Computed values

Calculations on a nearest-neighbor W_Hf–V_Hf pair in monoclinic hafnia [#14] (charge -1, spin 1/2, about C1 symmetry, nucleus: W with 7 O at 1.75 to 2.30 Å, part of the defect, 3.67 Å from the atom with the most spin) with r2SCAN on HSE06 geometries (remark: transition-metal guests' couplings missed their lab check; this charge is never the stable one; the isotropic part lacks core polarization; in a test radical the isotropic part was over 25% off the all-electron value) yield a dipolar hyperfine constant T(¹⁸³W) (A∥ = A_iso + 2T) of -0.09 MHz. With HSE06-D3(BJ)//r2SCAN+rVV10, we obtain for the reaction InCl(g) → InCl* (adsorption of a growth species) on InP(001)-2×4 mixed-dimer surface, clean (cell area 2.77 nm²) (remark: not checked against measurements) an adsorption energy, negative values indicate binding of -1.55 eV. Calculations on the etch step (*Si)(*SiF)SiF2 + H(g) → (*SiF)SiHF2 + *Si• (H• breaking the Si-Si back bond; once the site has reacted with 1 F2) on Si(110), with one F on each top Si atom (1.25 nm² cell) with RPBE//r2SCAN+rVV10 (remark: not checked against measurements) yield a product energy relative to the separated reactants of -2.29 eV. Calculations on Cr on Al's site in wurtzite AlN [P63mc] (charge -1, spin 2, about C3v symmetry, nucleus: Al with 4 N at 1.83 to 1.91 Å, 3.12 Å from the atom with the most spin, mean of 6 alike) with r2SCAN on HSE06 geometries (remark: the isotropic part lacks core polarization) yield an isotropic ²⁷Al HFCC of 4.83 MHz and a ²⁷Al anisotropic hyperfine constant b (A∥ = a + 2b) of 0.54 MHz. Calculations on silver substituted for titanium at the (113) twin boundary in C54-structured TiSi2 (boundary solute density of one atom per 0.72 nm², a, b and c assigned from shortest to longest axis) with DFT (r2SCAN) (remark: not checked against measurements; may depend strongly on the coverage; the fracture surfaces are metastable) yield a Rice-Wang change in cleavage work per impurity atom (negative when embrittling), impurity left in place on cleavage of -0.45 eV, a solute-induced change in work of separation, without solute migration to a more stable surface site of -0.10 J m-2 and an energy to transfer the solute from a substitutional site in bulk TiSi2 to the free-surface site where cleavage leaves it of -2.05 eV. With ωB97M-V//r2SCAN+rVV10, we obtain for MeOH adsorbed on hydroxylated tetragonal SrTiO3(001), SrO-ended, with 3.3 OH that bridge two Sr and 3.3 lattice OH per nm² (coverage 0.83 per nm², intact) (remark: not checked against measurements; the real surface's reconstruction is left out; the surface is metastable, as it has a lower form) a ΔE_ads (negative means binding) of -1.07 eV. With r2SCAN+rVV10, we obtain for Cd_Pb in rock-salt lead(II) selenide a cadmium Bader net charge at a total defect charge of 0 of 0.89 e. Calculations on B-site Ga at a perfect (undissociated) screw dislocation in cubic boron nitride [#216] (b = 1/2⟨110⟩, line direction ⟨110⟩, lowest-energy core structure found, one defect per 10.2 Å of line) with dielectric-dependent r2SCAN hybrid on r2SCAN geometries (remark: the same calculation in r2SCAN missed its lab check in Si) yield a binding energy to the dislocation in charge state 0 (positive = attractive) of 1.07 eV. With r2SCAN-D4//ωB97X-D3(BJ), we obtain for an intermediate of the gas-phase ligand exchange NbBr5 + Al(N(CH3)2)3 → Nb(N(CH3)2)Br4 + Al(N(CH3)2)2Br (singlet, with both the old and the new bonds) (remark: not checked against measurements) an enthalpy relative to the separated reactants at 298 K of -115.6 kJ mol⁻¹. Calculations on an O atom (bonded to 1 In and 2 Ga; 2.72 Å from the defect) at an O vacancy holding two H (charge +2; as one H on metal and a hydroxyl; the missing O was bonded to 1 In and 2 Ga; nearest metals Ga at 1.8 Å, Ga at 1.9 Å, In at 2.5 Å, Ga at 3.2 Å and Ga at 3.6 Å) in amorphous indium gallium oxide with an atomic In:Ga ratio of 1:5 with DFT (r2SCAN) (remark: such values missed their lab check; a learned potential made the glass) yield a ¹⁷O quadrupole coupling constant (C_Q) of 4.42 MHz and a η_Q of 0.64. Calculations on the band of the antisymmetric Mo-F stretch of F bonded to Mo (3 modes per cell) at the reacting site before the step O-MoF5* + H2O → O-MoF4(OH)* + HF (earlier: MoF6 binds at O-H and loses F as HF) on hydroxyl-covered (0001) face of alpha-Al2O3 with 15.3 bridged OH groups/nm² (1.4 nm² surface cell) with DFT (PBEsol) (remark: not checked against measurements; less sure, as it couples to atoms that were held) yield an infrared intensity per cell for polarization perpendicular to the surface of 3.5 km/mol. Calculations on an extra Co atom in amorphous SiOₓ with x = 1.5 (charge 0, mean over cells) with DFT (r2SCAN) (remark: the glass is a bond-switching model) yield a N↑ − N↓ in the initial state of migration of 1 μ_B, a distance from Co to its nearest atom at the start of migration of 2.13 angstrom and an initial-state strain energy of the glass matrix for migration of 3.47 eV.